Computed values

We ran r2SCAN on ZrNiSi2 (P4/nmm) (remark: the magnetic order is undecided) and found that its maximum magnetic moment on an individual atom is 0.42 Bohr magnetons, its saturation magnetisation μ_0M_s is 0.00 T, its abs((N_↑ − N_↓)/(N_↑ + N_↓)) at E_F is 0.00 % and its magnetic energy difference ΔE = E_other − E_FM (lowest-energy other order) is -1 meV per magnetic atom.

When manganese niobate (P21/c) is calculated with r2SCAN, the maximum magnetic moment on an individual atom is 4.21 Bohr magnetons, the saturation magnetisation μ_0M_s is 0.00 T and the magnetic energy difference ΔE = E_other − E_FM (lowest-energy other order) is -7 meV per magnetic atom.

We ran r2SCAN+U on Co7Cs16Li16O32S (P1) (remark: the magnetic order is undecided) and found that its maximum magnetic moment on an individual atom is 2.95 Bohr magnetons, its saturation magnetisation μ_0M_s is 0.05 T and its magnetic energy difference ΔE = E_other − E_FM (lowest-energy other order) is -4 meV per magnetic atom.

When FFeNO3 (Pna21) is calculated with r2SCAN+U+rVV10, the maximum magnetic moment on an individual atom is 3.35 Bohr magnetons, the saturation magnetisation μ_0M_s is 0.00 T and the magnetic energy difference ΔE = E_other − E_FM (lowest-energy other order) is -23.7 meV per magnetic atom.

When GeLiMg7O32V15 (Cm) is calculated with r2SCAN+U, the maximum magnetic moment on an individual atom is 1.52 Bohr magnetons, the saturation magnetisation μ_0M_s is 0.00 T and the magnetic energy difference ΔE = E_other − E_FM (lowest-energy other order) is -31 meV per magnetic atom.

We ran r2SCAN+U on CuF4H10Ni12O16 (C2/m) (remark: the magnetic order is undecided) and found that its maximum magnetic moment on an individual atom is 1.69 Bohr magnetons, its saturation magnetisation μ_0M_s is 0.22 T, its abs((N_↑ − N_↓)/(N_↑ + N_↓)) at E_F is 100 % and its magnetic energy difference ΔE = E_other − E_FM (lowest-energy other order) is -46 meV per magnetic atom.

We ran r2SCAN on MgNi2O3 (Fm-3m) and found that its maximum magnetic moment on an individual atom is 1.59 Bohr magnetons, its saturation magnetisation μ_0M_s is 0.00 T and its magnetic energy difference ΔE = E_other − E_FM (lowest-energy other order) is -132 meV per magnetic atom.

We ran r2SCAN+U on AlV4O8 (aluminum vanadium oxide) (R3m) and found that its maximum magnetic moment on an individual atom is 1.43 Bohr magnetons, its saturation magnetisation μ_0M_s is 0.00 T and its magnetic energy difference ΔE = E_other − E_FM (lowest-energy other order) is -10 meV per magnetic atom.